| Compound | Space group | System | Functional | Total oxygen spin population [electrons] | Total phosphorus spin population [electrons] | Total silicon spin population [electrons] | Total zirconium spin population [electrons] |
|---|---|---|---|---|---|---|---|
| ZrSiO4 | I41/amd | P on Si's site next to a vacancy of Si, charge 0, spin 1/2, about Cs symmetry | DD-PBE0 on HSE06 geometries | 1.02 | 0.00 | 0.00 | -0.02 |